First-principles data

We ran r²SCAN on a (100)-oriented surface of Al$_3$Pt$_2$Sr$_2$ [C2/m] (14.6 Å film) and found that its D(E) averaged from about 0.2 eV below to about 0.2 eV above E$_F$ is 0.488 states/eV per atom.

We ran HSE06 on the (010) surface of Sr2IrGa2 [C2/m] (6.5 Å film) and found that its D(E) averaged from about 0.2 eV below to about 0.2 eV above E$_F$ is 0.368 states/eV per atom.

We ran PBEsol+DMFT on Ti$_2$NiO$_5$ [Cmcm] and found that its theoretical bandgap is 2.33 eV.

When a (100)-oriented surface of AlZn$_2$AgSe$_4$ [I-42m] (14.4 Å film) is calculated with HSE06, the theoretical direct band gap is 2.009 eV.